DFT results

reaction Rh(acac)(cod)* → Rh(acac)* + cod* on Rh(111) precovered with 4.5 C2H5 per nm², 1.57 nm² cell, acac: acetylacetonate, cod: 1,5-cyclooctadiene by rev-vdW-DF2 → Rh-C distance in the transition state (breaking bond) 2.47 Å, magnitude of the transition state's imaginary frequency (rigid slab) 77 cm-1, net Bader charge on the adsorbate in the transition state 0.07 e, zero-point correction to the forward barrier -0.06 eV